First-principles data

compound, symmetry, system, method, substitution energy [eV]
antifluorite Mg2Ge, "Fm-3m, #225", "cobalt incorporated on the magnesium sublattice, 1 out of 32", DFT (r2SCAN), 1.7
Au3Ag7In2, P3m1, "Li substituting for Ag (site 1 of 7), 1 in 28", PET-MAD-S 1.6 (machine-learned potential), -0.8